Computed values

Compound, Symmetry, System, Method, Remark, Result
NbC, Fm-3m, "B interstitial, lowest-energy site, B coordinated by 3 C and 1 Nb, referenced to α-rhombohedral B", PBEsol on rescaled r2SCAN geometries, "not checked against measurements; the defect's cell may have distorted, which slightly raises its energy", solution energy (without zero-point energy) 3.13 eV
β-Si3N4, P6_3/m, "Nb atom occupying a Si lattice site, charge -1, spin 1, about Cs symmetry, nucleus: N with 2 Si at 1.66 to 1.67 Å and 1 Nb at 2.02 Å, 2.02 Å from the atom with the most spin, mean of 2 alike", PBEsol on HSE06 geometries, -, isotropic ¹⁴N hyperfine coupling a -1.80 MHz; axial ¹⁴N hyperfine coupling b (A∥ = a + 2b) 1.29 MHz; quadrupole coupling eQVzz/h of ¹⁴N 1.10 MHz; net spin on the atom (in its Voronoi cell) 0.098 electrons